Calculated properties

| Compound | Space group | Functional | θD from the mean sound velocity [K] | experiment |
|---|---|---|---|---|
| calcium niobium oxide (CaNbO3) | Imma | MACE-MPA-0 (machine-learned potential) | 540.3 | - |
| BeGa2Te3Se | P1 | B3LYP+SOC | 237.1 | - |
| HgMg5S4Te2 | R3 | PBEsol | 220.6 | - |
| Sc2InYN4 | Cmmm | PBEsol | 643.1 | - |
| BaMn2P2O | P4/mmm | SevenNet-l3i5 (machine-learned potential) | 339.1 | - |
| Cd4S2SeTe | Amm2 | vdW-DF-C09 | 157.7 | - |
| NbTa3 intermetallic | P4/mmm | PBEsol | 258.4 | Nb0.25Ta0.75 (alloy, Im-3m): Debye temperature = 260 K |
| Ba4N2FBr | R-3m | HSE06 | 221.0 | - |
| MgSc2Zr | P4mm | PBEsol | 345.1 | - |
| Mg3Co2Cu | Cmmm | PBEsol | 453.0 | - |
| Ge3SnO8 | Pmmm | r2SCAN | 684.4 | - |
| Cs2H2S | C2/c | PBEsol | 155.5 | - |